{"formula": "ZnNi9O4(OH)8F4", "sg": "No. 10", "xc": "r²SCAN+U", "bulk modulus [GPa]": 99}
{"formula": "Ti3W3C2N4", "sg": "No. 194", "case": "interstitial H (H_i)", "xc": "r²SCAN", "binding energy of one added H atom [eV]": -1.30, "volume that one added H atom takes up [Å³]": 2.7, "change of the cell's net moment with one H atom added [μB]": 0.00}
{"formula": "K2BaSiTe4", "sg": "I-42m", "xc": "HSE", "calculated least direct gap [eV]": 1.81, "calculated band gap with spin-orbit coupling [eV]": 1.75}
{"formula": "Ruddlesden–Popper Ba3Sn2O7", "xc": "HSE", "least vertical distance from the electrons' band to the next, near its edge, in HSE06, up to 5 eV [eV]": 1.83}
{"formula": "MoOsB4", "sg": "No. 51", "xc": "r²SCAN", "density [g/cm³]": 9.95, "energy above competing phases [meV/atom]": -40, "cohesive energy [eV/atom]": 6.80, "states at Fermi level [per eV per atom]": 0.17}
{"formula": "Ba12Ga3AlTe2O24", "sg": "No. 65", "xc": "r²SCAN+rVV10", "density [g/cm³]": 6.46, "energy above competing phases [meV/atom]": 32, "cohesive energy [eV/atom]": 5.36}
{"formula": "NaIn2SbN4", "sg": "No. 31", "xc": "HSE", "calculated least direct gap [eV]": 1.62, "calculated band gap with spin-orbit coupling [eV]": 1.61}
{"formula": "GdZn7Ni11AlO32", "sg": "No. 8", "xc": "r²SCAN+U", "shear modulus [GPa]": 51, "Young's modulus [GPa]": 140}
{"formula": "Ta7Nb2Au4C6", "sg": "No. 10", "xc": "r²SCAN", "volume [Å³ per atom]": 13.9}
{"formula": "NaAg16Hg6RuSi8O32", "sg": "No. 5", "xc": "r²SCAN", "volume [Å³ per atom]": 14.2}
{"formula": "Cs2TiS3", "sg": "No. 63", "xc": "r²SCAN+rVV10", "bulk modulus [GPa]": 29}
{"formula": "Cs2CaSnBr6", "sg": "No. 14", "case": "interstitial H (H_i)", "xc": "the study of a defect (r²SCAN+rVV10, against HSE06's band edges)", "defect's formation energy in mid-gap, under the growth that favours it [eV]": 1.41, "formation energy of interstitial H⁺ at the valence-band top [eV]": 1.42}